Calculated properties

tetragonal Br1 Cl4 Cs2 I1 Ti1 (I4mm)
functional: MACE-MPA-0 (machine-learned potential)
elastic tensor component C44: 4.74 GPa
ν_VRH: 0.213
polycrystalline P-wave velocity: 1.881 km s⁻¹
transverse acoustic velocity v_T in polycrystalline form: 1.137 km s⁻¹
elastic-constant Debye temperature T_D: 112.4 K

cubic Ge1 Sb1 Zr6 (Pm-3)
functional: DFT-PBEsol
E_f: -0.4 eV per atom

D019 Fe3Ga, 120° spin configuration
functional: WC
magnetic moment: 0.0 μB/atom

cubic Cu3 Ni1 Te4 (P-43m)
functional: SevenNet-l3i5 (machine-learned potential)
elastic tensor component C11: 44.40 GPa
elastic tensor component C12: 32.81 GPa
elastic tensor component C44: -0.76 GPa